Calculated properties

[r2SCAN+rVV10] amorphous InGaZnO₄ bearing 6.9 OH groups per square nanometer, Si atom (in ClH2OSi; bonded to H, O and Cl, and to O of the surface) of the adsorbed product of the step O-SiHCl2* + H2O → O-SiHCl(OH)* + HCl (earlier: SiHCl3 binds at O-H and loses Cl as HCl), adsorption density 0.86 nm⁻² (remark: one small patch, and a learned potential made the glass; the surface is metastable, as it has a lower form; the product may have lower forms): d(Si–H) = 1.47 Å, d(Si–O) = 1.60 Å, d(Si–Cl) = 2.12 Å, Si–O(surf) bond length = 1.60 Å, height above the topmost non-hydrogen atom of the adsorbate-free surface = 0.8 Å
[r2SCAN+rVV10] clean Mo(110), Si atom (in SiH; bonded to H, and to 4 Mo of the surface) of reacted SiH3 (split into SiH (on Mo) and 2 × H (on Mo)), adsorption density 0.89 nm⁻² (remark: other products may be lower): d(Si–H) = 1.49 Å, minimum Si–Mo bond distance to the substrate = 2.44 Å, Si-Mo bond length to surface (max) = 2.81 Å, height above the topmost non-hydrogen atom of the adsorbate-free surface = 1.8 Å
[r2SCAN+rVV10] H-capped Si(111) with H bonded 1:1 to the top-layer Si atoms, surface Si atom (bonded to H and 3 Si; 0.9 Å below the adsorbate-free surface's top heavy atom) beside reacted SOCl2 (split into ClOS (on Si) and Cl (on Si)), adsorption density 0.87 nm⁻² (remark: other products may be lower): d(Si–H) = 1.50 Å, minimum bond distance r_min(Si–Si) = 2.31 Å, longest Si–Si bond length = 2.33 Å
[r2SCAN+rVV10] bare diamond(100), with symmetric dimers (2×1), Si atom (in SiH3; bonded to 3 H, and to C of the surface) of reacted SiH4 (split into SiH3 (on C) and H (on C)), coverage 0.99 per nm² (remark: other products may be lower): d(Si–H) = 1.48 Å, Si–C(surf) bond length = 1.91 Å, height above the topmost non-hydrogen atom of the adsorbate-free surface = 1.9 Å
[r2SCAN+rVV10] pristine AlN (101̄0) facet, Si atom (in H2ISi; bonded to 2 H and I, and to N of the surface) of reacted SiH2I2 (split into H2ISi (on Al and N) and I (on Al)), adsorption density 1.08 nm⁻² (remark: other products may be lower): d(Si–H) = 1.46 Å, d(Si–I) = 2.68 Å, Si–N(surf) bond length = 1.74 Å, height above the topmost non-hydrogen atom of the adsorbate-free surface = 1.9 Å